DFT results

defect chalcopyrite In2ZnTe4 / PBE+D3 / volume per atom 33.7 A^3/atom
Zn2PBr, ultrathin sheet, uniaxially strained by +1.5% along a shortest lattice vector, transverse dimensions unchanged / r2SCAN+D3(BJ) (remark: doubtful) / IP 4.37 eV
LiAu2 (P6/mmm) / r²SCAN / lowest zone-center optical phonon frequency (negative if imaginary) -32.02 cm^-1
La3Sc2As5 (C2/m), at 6 GPa / PBEsol / unit cell dimension a 13.29 angstrom / b-axis lattice constant 4.048 angstrom / cell parameter along the c axis 9.928 angstrom / crystal density 6.280 g/cc / average nearest-neighbor distance ⟨d_NN⟩ 2.789 angstrom / average As-site bond length (6 nearest neighbors) 2.862 angstrom